MS-PBEl run on NbWAl intermetallic (space group Imma) (remark: doubtful: it includes the strain energy of another functional's geometry) finished: formation energy = -0.10 eV per atom